crystal  space group  system  functional  remark  result
zinc-blende InP  -  beryllium dopant on an indium site  HSE06  -  distance from the Be atom to its nearest neighbour, P (charge -1) 2.27 Å; displacement of the Be atom from the lattice site (charge -1) 0.05 Å
diamond cubic Si  -  ruthenium in an interstitial position, charge 0, spin 1, about Td symmetry, nucleus: Si with 4 Si at 2.33 to 2.35 Å, 4.79 Å from the atom with the most spin, mean of 4 alike  DD-PBE0 on HSE06 geometries  the isotropic part lacks core polarization  isotropic ²⁹Si hyperfine coupling a 4.23 MHz; axial ²⁹Si hyperfine coupling b (A∥ = a + 2b) 0.13 MHz
hcp Ru(11-22) with a flat, clean surface  -  primitive surface cell  r2SCAN  not checked against measurements  fraction of electrons reflected into another band 0.55
a free-standing (010) film of 2 cation layers cut from monoclinic (P21/c) Hf0.5Zr0.5O2  -  Hf and Zr in alternate planes, bare  r2SCAN+rVV10  not checked against measurements; it may have no barrier to the lower form; only metastable  effective coordination number in cation layer 1 (counted from the face with the higher vacuum level) 5.0; effective coordination number in cation layer 2 (counted from the face with the higher vacuum level) 4.8
wurtzite AlN with Ca on 25% of the cation sites and Zr on 25% of the cation sites  -  stress-free, one quasi-random Al24Ca12Zr12N48 cell, lowest unconstrained path found for polarization reversal in 48 formula units  r2SCAN  not checked against measurements  switching barrier 35.3 meV per formula unit
aqueous oxidation of the Si-Si bond of SiF-Si at a corner of a ten-atom cage cut from silicon and capped with H, as on a (111) face (a cluster model of silicon) by peracetic acid  -  explicit solvation by 3 extra waters, 1 molar etchant, oxidation in more than one elementary step  ωB97M-V/SMD//B3LYP-D4  this method missed its lab check  Gibbs energy barrier at 25 °C (largest rise from the reactants or any minimum reached first) 85.5 kJ/mol; log10 of the Eyring rate per bond in s⁻¹ (25 °C, 1 mol/L of etchant) -2.2; log10 of the second-order Eyring rate constant per bond in L mol⁻¹ s⁻¹ (25 °C, dilute limit) -2.2
reaction NH3* + F* → NH2* + HF* on Rh(111) precovered with 6.0 N per nm²  -  1.01 nm² of surface per periodic cell  RPBE//rev-vdW-DF2  the layer has a lower arrangement that the search missed; a lower minimum lies just before the saddle  activation barrier from the separately adsorbed reactants 0.91 eV
Cu(111) surface with an adatom  -  reaction CuCl2(N2H4)* → CuCl2(N2H4)(g) at the added Cu atom (originally bonded to 3 Cu), simulation cell with a 1.37 nm² cross-section parallel to the surface  r2SCAN+rVV10  not checked against measurements  desorption energy of the etch product 3.27 eV
wurtzite Al0.75Sc0.25N with substitutional Zn on 6.25% of cations, charge-compensated by N vacancies on 2.08% of the N sublattice  -  stress-free, one Al33Sc12Zn3N47 SQS, homogeneous ferroelectric reversal along the path through the layered-hexagonal nonpolar reference  r2SCAN+rVV10  -  spontaneous polarization (half the charge switched along c) 114.0 μC/cm²; mean travel of the anions relative to the cations 1.103 Å; effective charge of an anion over its travel -3.01 e
am-SiO2 with a surface OH concentration of 4.1 per nm²  -  Mg atom (bonded to 6 C, and to 2 O of the surface) of intact adsorbed MgCp2, surface concentration Γ = 0.69 nm⁻²  r2SCAN ΔSCF on r2SCAN+rVV10 geometries  its lab check passed, but had no case like this; one small patch, and a learned potential made the glass; the surface is metastable, as it has a lower form; partly dissociated, with a bond stretched by over 18%; its calibration, in a metal, may not carry over  core-level Mg 2p3/2 binding energy (from the vacuum level of the adsorbate-free surface, calibrated to one measured line) 55.85 eV
amorphous InGaZnO_x (In/Ga/Zn molar ratio 1/1/4)  -  O atom (bonded to 2 Ga and 2 Zn; 2.80 Å from the defect) at an O vacancy (charge 0; the missing O was bonded to 2 Ga and 1 Zn; nearest metals Ga at 1.4 Å, Ga at 1.6 Å, Zn at 1.7 Å, Ga at 3.1 Å and Ga at 3.5 Å)  r2SCAN  such values missed their lab check; a learned potential made the glass  quadrupole coupling C_Q of ¹⁷O 4.04 MHz; field-gradient asymmetry η 0.30
interstitial H in amorphous In-Ga-Zn oxide (In:Ga:Zn = 1:2:1)  -  171-atom sample no. 2  HISS  a learned potential made the glass; not checked against measurements  transition level below conduction band (+1/-1, between each charge's most stable site, counting only the hydride at -1) -0.44 eV; transition level below conduction band (+1/-1, between each charge's most stable site) -0.19 eV
reaction Ni(CH2CHCH2)(Cp)* → Ni(CH2CHCH2)* + (Cp)* on Ni/Si-terminated NiSi(010) (axes b < a < c)  -  -  optB88-vdW//rev-vdW-DF2  the same calculation in rev-vdW-DF2 missed its lab check; the path may rise further; only an estimate, as no saddle converged  activation barrier from the adsorbed reactant 0.09 eV; energy of the transition state relative to the gas-phase reactant -2.12 eV
amorphous In-Ga-Zn oxide (In:Ga:Zn = 1:3:2)  -  O atom (neighbours Ga at 1.79 Å (which has 4 O), Zn at 1.87 Å (5 O), In at 2.12 Å (4 O); 3.97 Å from the defect) at an O vacancy holding one H (charge -1; as H on metal; the missing O was bonded to 1 In and 3 Ga; nearest metals Ga at 1.8 Å, Ga at 2.2 Å, In at 2.2 Å, Ga at 2.4 Å and Ga at 3.0 Å)  r2SCAN ΔSCF  not checked against measurements; a learned potential made the glass; metals trap two of the electrons, and in HSE06 such forms are almost never as stable as charge +1; includes a lasting rearrangement of the glass; without the cell's charged background, about 0.2 eV higher per unit of positive charge  core-level O 1s binding-energy shift (relative to its element's mean in the defect-free film) -0.72 eV
gaseous BCl2(acac)  -  name: (acetylacetonato)dichloroborane  ωB97X-D3(BJ)  -  zero-point energy 3.320 eV
gaseous SiMe2(NCO)  -  name: (isocyanato)dimethylsilicon  binary-encounter-Bethe (BEB) theory on Hartree-Fock orbitals with an ωB97M-V threshold  not checked against measurements  total electron-impact ionization cross section at 8 eV 0.0711 Å²; total electron-impact ionization cross section at 10 eV 0.393 Å²; total electron-impact ionization cross section at 12 eV 0.709 Å²; total electron-impact ionization cross section at 15 eV 1.56 Å²; total electron-impact ionization cross section at 20 eV 4.13 Å²; total electron-impact ionization cross section at 30 eV 8.26 Å²
Ir  Fm-3m  Al-H pair (Al on Ir's site and interstitial H), 108-site supercell, 4.30 Å apart, sharing 1 host neighbour, H beside 6 Ir  PBEsol on rescaled r2SCAN geometries  not checked against measurements  binding energy (positive if they attract) 0.022 eV
HfN  Fm-3m  Au on Hf's site, rich limits set by the pure elements or spontaneous vacancies, ignoring other compounds  r2SCAN  not checked against measurements  solution energy (Hf-rich, Au from bulk Au) 5.42 eV; solution energy (N-rich, Au from bulk Au) 4.54 eV
an O vacancy with added H near the interface of amorphous Al2O3 on amorphous In3GaZn2O8  -  0.4 Å into the amorphous Al2O3 from interface 1  r2SCAN  one site in one model; a lower structure may be missing; the passivant doesn't stay bonded at the defect; includes a wider rearrangement of the stack; its depth differs with its charge; not checked against measurements  binding energy (positive if bound) relative to interstitial H 5.8 Å into the amorphous Al2O3 (Fermi level at the VBM of amorphous In3GaZn2O8) 0.19 eV; binding energy (positive if bound) relative to interstitial H 5.8 Å into the amorphous Al2O3 (Fermi level at mid-gap of amorphous In3GaZn2O8) 0.19 eV; binding energy (positive if bound) relative to interstitial H 5.8 Å into the amorphous Al2O3 (Fermi level at the CBM of amorphous In3GaZn2O8) 0.19 eV
tetragonal (P42/nmc) ZrO2 co-doped with La on 6.25% and Ga on 6.25% of the cation sites, with compensating vacancies on 3.12% of the O sites  -  zero pressure, one Zr28La2Ga2O62 SQS  PBEsol  the same calculation in r2SCAN+rVV10 missed its lab check; the tetragonal cell is distorted, and is tetragonal only on average  mean static permittivity (at fixed strain) 33.3; lowest principal static permittivity (at fixed strain) 27.5; middle principal static permittivity (at fixed strain) 31.5; highest principal static permittivity (at fixed strain) 41.0
InGaZnO4 in the R3m structure with 11.1% Si occupancy of the Zn positions (dopant density 1.4×10²¹ cm⁻³)  -  non-SOC calculation, crystal with distinct Ga and Zn layers, ordered array of charge-neutral dopants, undoped lattice constants from r2SCAN  TASK on r2SCAN geometries  the same calculation in HSE06 missed its lab check  calculated change in the band gap on doping (between the host-like band edges) -0.036 eV
the reaction SiHCH2CHCH2* → CH2CHCH2* + SiH* on Si-terminated IrSi(011) (axes b < a < c)  -  -  optB88-vdW//rev-vdW-DF2  not checked against measurements  reaction energy (each species adsorbed separately) 0.10 eV
CH2CN adspecies on the Si termination of TaSi2(10-12)  -  -  r2SCAN+rVV10//rev-vdW-DF2  the same calculation in rev-vdW-DF2 missed its lab check  formation energy (against CH4(g), NH3(g) and H2(g)) 2.81 eV
TaB2  P6/mmm  interstitial Al  optB86b-vdW on r2SCAN geometries  not checked against measurements; it pushes an atom of B off its site  solution energy (against bulk Al) 7.92 eV
a-MoO3 surface (4.1 OH nm⁻²) representing the native oxide of molybdenum  -  reaction O-H* + Hf(NMe2)4 → O-Hf(NMe2)3* + HNMe2 (Hf(NMe2)4 = tetrakis(dimethylamido)hafnium) at a full inhibitor layer of ethanol (bound by EtOH + OH* → C2H5O* + H2O; 3.4 per nm²), less one molecule per cell,, 1.46 nm² periodic slab, gas held at 10 Pa  transition-state theory on HSE06-D3(BJ)//r2SCAN+rVV10  not checked against measurements; its electronic state is in doubt; may be too low, as electrons probably enter the slab's coarsely sampled conduction band; one patch of a glass that a learned potential made; with estimated vibrations  Arrhenius activation energy of desorption of the gaseous product (250 °C) 0.91 eV; log10 of the rate constant of desorption of the gaseous product in s⁻¹ (250 °C) 10.0
Ga2O3 with an amorphous structure  -  12 O atoms (those within 4 Å of the defect) at an O vacancy (charge 0; the missing O was bonded to 3 Ga; nearest metals Ga at 1.4 Å, Ga at 1.6 Å, Ga at 2.1 Å, Ga at 3.0 Å and Ga at 3.4 Å)  r2SCAN  not checked against measurements; a learned potential made the glass  mean initial-state O 1s binding-energy shift (relative to the same atoms without the defect) 0.08 eV
a-InGaZnO4 model prepared by cooling at 270 K/ps  -  O atom (neighbours Ga at 1.85 Å (which has 4 O), Ga at 1.96 Å (4 O), Zn at 2.00 Å (4 O); 2.29 Å from the defect) at an O vacancy (charge +2; the missing O was bonded to 1 In, 1 Ga and 1 Zn; nearest metals In at 1.9 Å, Zn at 2.0 Å, Ga at 2.5 Å, Ga at 3.1 Å and Ga at 3.3 Å)  r2SCAN  not checked against measurements; a learned potential made the glass; without the cell's charged background, about 0.2 eV higher per unit of positive charge; with the core hole its sign may differ  initial-state O 1s binding-energy shift (relative to its element's mean in the defect-free film) 0.90 eV; initial-state O 1s binding-energy shift (relative to the same atom without the defect) 0.80 eV
wurtzite-structure AlN with 66.7% of its cation sites occupied by Ga  -  unstressed single-domain crystal, disorder represented by a single Ga32Al16N48 quasirandom cell  LDA  not checked against measurements  elastic constant C11 375 GPa; elastic constant C12 140 GPa; elastic constant C13 103 GPa; elastic constant C33 405 GPa; elastic constant C44 100 GPa
rutile-phase TiO2 containing 2 Al in place of Ti and 1 vacant O site per 16 formula units  -  lowest arrangement found, (101) film strained 50% of the way to the lattice of RuO2, space group P1, the ideal rutile cell's axes, single domain at 0 K and fixed strain  LDA  the same calculation in r2SCAN+rVV10 missed its lab check; the rutile cell can't hold a distortion that may lower it; for one orientation of the dopants; the cell is polar, so this may be a frozen ferroelectric's response; r2SCAN+rVV10 missed a lab check of how strain shifts anatase's soft mode; undoped rutile TiO2 comes out much too soft  polarization induced by 1 MV/cm (normal to the film, in the softer sense) 15.02 μC/cm²; energy density stored at 1 MV/cm (normal to the film, in the softer sense) 6.23 J/cm³
amorphous indium-zinc oxide (1:5 In:Zn)  -  Zn atom (neighbours O at 1.96, 2.02 and 2.03 Å; H at 1.66 Å; nearest metal Zn at 2.83 Å; 1.66 Å from the defect) at an O vacancy holding one H (charge +1; as H on metal; the missing O was bonded to 4 Zn; nearest metals Zn at 2.0 Å, Zn at 2.1 Å, Zn at 2.2 Å, Zn at 2.6 Å and Zn at 3.6 Å)  r2SCAN  not checked against measurements; a learned potential made the glass; includes a lasting rearrangement of the glass; without the cell's charged background, about 0.2 eV higher per unit of positive charge; with the core hole its sign may differ  initial-state Zn 1s binding-energy shift (relative to its element's mean in the defect-free film) 0.56 eV; initial-state Zn 1s binding-energy shift (relative to the same atom without the defect) 0.49 eV
baddeleyite (O2Zr)  -  oxygen vacancy defect, charge +1, spin 1/2, on the O site with 3 Zr at a mean 2.09 Å, about C1 symmetry, nucleus: Zr with 6 O at 2.04 to 2.26 Å, with the most spin  DD-PBE0 on HSE06 geometries  -  net spin on the atom (in its Voronoi cell) 0.267 electrons
an adlayer of CH3CH(CH3)O on N/Ti-terminated TiN(100)  -  1.07 nm² cell  rev-vdW-DF2  a forced packing, past saturation  work function (7.5 per nm²) 3.16 eV; mean Bader charge per adsorbate (7.5 per nm²) -0.53 e